Computed values

In the lab, MoC (P63/mmc) shows a = 2.932, c = 10.97 Å (γ', TiP type, probably stabilised by oxygen or other impurities). TiP-type MoC was studied in HSE06+D3, where its lattice parameter a equals 2.974 Å and its lattice constant c equals 10.409 Å.
In the lab, TiNi (Pm-3m) shows a = 3.01 Å (B2, approximate value, 50 at.% Ni). B2 TiNi was studied in r2SCAN0, where its lattice parameter a equals 3.026 Å.
As measured, InP (F-43m) has a = 5.87 Å (300 K). ZB InP was studied in PBE, where its lattice parameter a equals 5.959 Å.
In the lab, TlCl (Pm-3m) shows a = 3.83 Å (CsCl type, 298 K). TlCl [Pm-3m] was studied in optB88-vdW, where its lattice parameter a equals 3.841 Å.